Compound & Case & Functional & Remark & Charge state stable for all Fermi levels in the Si band gap [e] \\
\hline
N_Si–H complex near the Si(001)/Si$_4$O$_5$N$_2$ interface & depth in Si = 7.3 Å, relative to interface 1 & HISS & one site in one model; shallow levels aren't counted; the passivant doesn't stay bonded at the defect & 0.00 \\
model 2 of the SiO$_2$/Si(001) interface & Si dangling bond (backed by three Si, a centre of the Pb family) with added F near the interface, depth in Si = 1.1 Å, relative to interface 1 & r2SCAN & one site in one model; shallow levels aren't counted; a lower structure may be missing & 0.00 \\
interstitial K near the interface of HfO2/SiO2 on Si(001) (model 2) & 3.2 Å into the amorphous SiO2 from interface 4, the lower (001) face of Si against SiO2, bonded to 5 O at charge +1 & HSE06 & one site in one model; shallow levels aren't counted & 1 \\